Computed values

- hexagonal GaN, substitutional boron impurity at the gallium site, charge 0, atom: N with 4 Ga at 1.93 to 1.94 Å, 3.3 Å from the defect: PBEsol ΔSCF on r²SCAN geometries (remark: such values missed their lab check) N 1s core-level binding energy shift from the defect-free crystal -0.09 eV
- Si4O5N2 on (001) silicon, N atom (bonded to 3 Si at 1.71 to 1.72 Å; 3.0 Å into the amorphous Si4O5N2 from the interface) in a stack: HSE06 ΔSCF (remark: atoms' shifts narrowly missed their lab check; one small model of the interface) core-level shift (CLS) of N 1s from its mean binding energy at interior sites of the amorphous Si4O5N2 -0.35 eV
- dried non-crystalline SiO2 with strained, surface-exposed Si and free OH at an areal density of 1.4 nm⁻², N atom (bonded to 2 C and Hf; accepting an H bond from O) of intact adsorbed Hf(NEtMe)4, coverage 0.69 per nm²: PBEsol ΔSCF on r²SCAN+rVV10 geometries (remark: not checked against measurements; one small patch, and a learned potential made the glass; the surface is metastable, as it has a lower form; at best metastable, as a reacted form is lower) N 1s core-level shift relative to N bonded to 2 C and one Hf in gas-phase Hf(NEtMe)4 0.68 eV
- (111)-oriented CoSi2 with a bare surface ending in the atomic planes Si, Co, Si, N atom (bonded to 2 C and Sn, and to Si of the surface; N-C 1.48 to 1.49 Å, N-Sn 2.33 Å, N-surface Si 1.94 Å) of intact adsorbed Sn(NMe2)4, coverage 0.91 per nm²: r²SCAN ΔSCF on r²SCAN+rVV10 geometries (remark: not checked against measurements; partly dissociated, with a bond stretched by over 18%; at best metastable, as a reacted form is lower) vacuum-referenced N 1s binding-energy shift (using the adsorbate-free surface work function) relative to N bonded to 2 C and Sn in gaseous Sn(NMe2)4 1.11 eV, ΔEB(N 1s), initial-state part (vs. N bound to 2 C and Sn in gas-phase Sn(NMe2)4, adsorbate-free surface WF added) 3.44 eV, final-state (screening) part of the N 1s shift (relative to N bonded to 2 C and Sn in gaseous Sn(NMe2)4, after adding the adsorbate-free surface's work function) -2.33 eV
- adsorbate-free Si(100) with buckled Si-Si dimers in a p(2×2) arrangement, N atom (bonded to 2 C and Sn, and to Si of the surface) of intact adsorbed Sn(NMe2)4, coverage 0.85 per nm²: PBEsol ΔSCF on r²SCAN+rVV10 geometries (remark: not checked against measurements; at best metastable, as a reacted form is lower) N 1s core-level shift (CLS) referenced to N with 2 C and one Sn as bonded neighbors in the isolated Sn(NMe2)4 molecule 1.15 eV
- amorphous Si3N4 capped with amorphous Al2O3, N atom (bonded to 2 Si at 1.69 to 1.79 Å and 2 Al at 1.88 to 1.94 Å; 0.4 Å into the amorphous Si3N4 from the interface) in a stack: PBEsol ΔSCF on HSE06 geometries (remark: atoms' shifts narrowly missed their lab check; one small model of the interface) core-level shift (CLS) of N 1s from its mean binding energy at interior sites of the amorphous Si3N4 0.71 eV, initial-state contribution to the N 1s core-level shift relative to the mean line inside the amorphous Si3N4 0.59 eV, final-state part of the N 1s CLS (vs. a-Si3N4 interior mean) 0.12 eV
- 2H-AlN, interstitial aluminum, charge +1, atom: N with 5 Al at 1.91 to 2.13 Å, 1.9 Å from the defect: HSE06 ΔSCF on r²SCAN geometries (remark: such values missed their lab check) N 1s core-level binding energy shift from the defect-free crystal 1.32 eV
- pristine Ru(0001), N atom (in C2H6N; bonded to 2 C, and to 2 Ru of the surface) of reacted Ta(NMe2)5 (split into C8H24N4Ta (on Ru) and C2H6N (on Ru)), coverage 0.99 per nm²: RPBE ΔSCF on r²SCAN+rVV10 geometries (remark: not checked against measurements; other products may be lower) shift in nitrogen 1s binding energy from the mean value for inequivalent nitrogen atoms bonded to 2 C and Ta in gaseous pentakis(dimethylamino)tantalum, after addition of the adsorbate-free surface's work function 0.64 eV
- HfO2(-111) (monoclinic, hydroxylated, 2.3 terminal OH nm⁻² + 2.3 bridging OH nm⁻²), N atom (bonded to 2 C and Hf) of intact adsorbed Hf(NEtMe)4, coverage 0.76 per nm²: PBEsol ΔSCF on r²SCAN+rVV10 geometries (remark: not checked against measurements) N 1s core-level shift relative to N bonded to 2 C and one Hf in gas-phase Hf(NEtMe)4 -0.44 eV
- pristine Cu(111), N atom (bonded to H, C and N) of intact adsorbed 1,2,4-triazole, coverage 1.14 per nm²: PBEsol ΔSCF on r²SCAN+rVV10 geometries (remark: not checked against measurements) core-level N 1s binding-energy shift (relative to N bonded to H, C and N in gaseous triazole, after adding the adsorbate-free surface's work function) -1.44 eV
- bare NiSi(010), in the setting Pnma, whose b is the shortest axis, N atom (bonded to 2 C and Si, and to Si of the surface) of intact adsorbed SiMe3(NMe2), coverage 0.89 per nm²: RPBE ΔSCF on r²SCAN+rVV10 geometries (remark: not checked against measurements; the thin slab distorts; the surface is metastable, as it has a lower form) N 1s core-electron binding energy shift (ΔCEBE) from N with 2 C and one Si as bonded neighbours in an isolated DMATMS molecule, adsorbate-free work function added 1.12 eV
- bare α-Al2O3(0001), N atom (bonded to H, N and C; donating an H bond to O) of intact adsorbed benzotriazole, coverage 0.73 per nm²: r²SCAN ΔSCF on r²SCAN+rVV10 geometries (remark: not checked against measurements) core-level N 1s binding-energy shift (relative to N bonded to H, C and N in gaseous benzotriazole) -1.05 eV, initial-state part of the N 1s shift (relative to N bonded to H, C and N in gaseous benzotriazole) 0.11 eV, final-state (screening) part of the N 1s shift (relative to N bonded to H, C and N in gaseous benzotriazole) -1.16 eV
- hydroxylated m-ZrO2(-111) at a bridging OH coverage of 4.5 nm⁻², N atom (in C4H13N2OZr; bonded to 2 C and Zr) of the adsorbed product of the step O-Zr(NMe2)3* + H2O → O-Zr(NMe2)2(OH)* + HNMe2 (earlier: Zr(NMe2)4 binds at O-H and loses NMe2 as HNMe2), coverage 0.75 per nm²: r²SCAN ΔSCF on r²SCAN+rVV10 geometries (remark: not checked against measurements; the product may have lower forms) N 1s CLS (reference: N coordinated to 2 C and 1 Zr in a free Zr(NMe2)4 molecule) -0.48 eV, N 1s initial-state CLS (vs. N bonded to 2 C and Zr in gas-phase TDMAZr) 0.33 eV, final-state (screening) part of the N 1s shift (relative to N bonded to 2 C and Zr in gaseous Zr(NMe2)4) -0.81 eV
- clean RuAl(110), N atom (bonded to H, C and N) of intact adsorbed benzotriazole, coverage 1.00 per nm²: r²SCAN ΔSCF on r²SCAN+rVV10 geometries (remark: not checked against measurements) core-level N 1s binding-energy shift (relative to N bonded to H, C and N in gaseous benzotriazole, after adding the adsorbate-free surface's work function) -2.01 eV, initial-state part of the N 1s shift (relative to N bonded to H, C and N in gaseous benzotriazole, after adding the adsorbate-free surface's work function) 0.91 eV, final-state (screening) part of the N 1s shift (relative to N bonded to H, C and N in gaseous benzotriazole, after adding the adsorbate-free surface's work function) -2.92 eV
- bare W(110), N atom (bonded to 3 W of the surface) of reacted NF3 (split into N (on W) and 3 × F (on W)), coverage 0.88 per nm²: PBEsol ΔSCF on r²SCAN+rVV10 geometries (remark: not checked against measurements; other products may be lower) XPS chemical shift of N 1s vs. N bonded to 3 F in NF3(g) (adsorbate-free surface work function added) -12.63 eV
- N-incorporated SiO2 on Si(001), N atom (bonded to 3 Si at 1.73 to 1.76 Å; 3.7 Å from the defect's centre; 0.3 Å into the amorphous SiO2 from the interface) at a regular Si-Si bond with added 2 F (charge 0; 1.3 Å into the Si from the interface) in a stack: r²SCAN ΔSCF on HSE06 geometries (remark: atoms' shifts narrowly missed their lab check; one small model of the interface) N 1s BE shift vs. the same atom without the defect 0.16 eV
- β-Si3N4(0001) slab terminated by 6.0 NH2 and 6.0 NH per square nanometer of surface, N atom (in C7H14HfN3; bonded to 2 H, N and Hf; donating an H bond to N) of the adsorbed product of the step N-Hf(C5H5)(NMe2)2* + N2H4 → N-Hf(C5H5)(NMe2)(NHNH2)* + HNMe2 (earlier: HfCp(NMe2)3 binds at N-H and loses NMe2 as HNMe2), coverage 0.67 per nm²: PBEsol ΔSCF on r²SCAN+rVV10 geometries (remark: not checked against measurements; the product may have lower forms) N 1s binding energy shift relative to N bonded to 2 H and N in gas-phase N2H4 -1.35 eV
- clean NiAl(110), N atom (bonded to H and 2 C, and to Al of the surface) of intact adsorbed HNMe2, coverage 1.08 per nm²: RPBE ΔSCF on r²SCAN+rVV10 geometries (remark: not checked against measurements) core-level N 1s binding-energy shift (relative to N bonded to H and 2 C in gaseous HNMe2, after adding the adsorbate-free surface's work function) 0.11 eV
- clean TiN(100), N atom (bonded to 3 Si, and to Ti of the surface) of intact adsorbed trisilylamine, coverage 0.86 per nm²: RPBE ΔSCF on r²SCAN+rVV10 geometries (remark: not checked against measurements; at best metastable, as a reacted form is lower) XPS chemical shift of N 1s vs. N bonded to 3 Si in SiH3(NSi2H6)(g) (adsorbate-free surface work function added) -2.19 eV
- Mo(110)-(2×1)-O (θ = 1/2, 3-fold hollow sites), N atom (in N2; bonded to N) of reacted N2O (split into N2 (on Mo) and O (on Mo)), coverage 0.89 per nm²: RPBE ΔSCF on r²SCAN+rVV10 geometries (remark: not checked against measurements; other products may be lower) core-level N 1s binding-energy shift (relative to N bonded to N and O in gaseous N2O, after adding the adsorbate-free surface's work function) -8.45 eV
- SiO2 on the polar faces of GaN, N atom (bonded to 4 Ga at 1.92 to 1.98 Å; 0.7 Å into the GaN from the interface at the N face (000-1) of GaN) in a stack: r²SCAN ΔSCF on HSE06 geometries (remark: atoms' shifts narrowly missed their lab check; one small model of the interface) ΔEB(N 1s) referenced to the average line position inside the GaN -0.03 eV
- monoclinic Ga2O3, substitutional nitrogen impurity at the oxygen site neighboring a substitutional nitrogen impurity at the oxygen site, charge 0, on the O site with 3 Ga at 1.84 to 1.94 Å, atom: N with 1 N at 1.54 Å and 3 Ga at 1.94 to 2.03 Å, part of the defect: r²SCAN ΔSCF (remark: such values missed their lab check) N 1s XPS chemical shift vs. N on the O site (q = -1) 2.87 eV, N 1s initial-state CLS vs. N_O (q = -1) 2.83 eV, N 1s XPS shift due to final-state effects (referenced to nitrogen substituting for oxygen in the -1 charge state) 0.04 eV
- Si3N4 on the polar faces of Al0.25Ga0.75N, N atom (bonded to 2 Al at 1.89 to 1.92 Å and 2 Ga at 1.94 to 1.96 Å; 1.9 Å from the defect's centre; 1.3 Å into the Al0.25Ga0.75N from the interface at the metal face (0001) of Al0.25Ga0.75N) at an Al dangling bond (backed by three N) (charge 0; spin moment 1 μB; 0.7 Å into the Al0.25Ga0.75N from the interface at the metal face (0001) of Al0.25Ga0.75N) in a stack: HSE06 ΔSCF (remark: atoms' shifts narrowly missed their lab check; one small model of the interface; the mean of any spin-split line) N 1s BE shift vs. the same atom without the defect -0.03 eV
- h-BN, boron-on-nitrogen antisite, at the measured lattice, charge 0, atom: N with 3 B at 1.43 to 1.47 Å, 2.6 Å from the defect: HSE06 ΔSCF on r²SCAN geometries (remark: such values missed their lab check) N 1s core-level binding energy shift from the defect-free crystal -0.23 eV
- bare non-crystalline InGaZnO4, N atom (in C6H16NSi; bonded to 2 C and Si, and to Ga of the surface) of reacted SiH3(NiPr2) (split into C6H16NSi (on Ga and O) and H (on Zn)), coverage 0.86 per nm²: PBEsol ΔSCF on r²SCAN+rVV10 geometries (remark: not checked against measurements; one small patch, and a learned potential made the glass; other products may be lower) N 1s core-level shift with respect to gaseous SiH3(NiPr2) (its N bound to 2 C and Si) 1.91 eV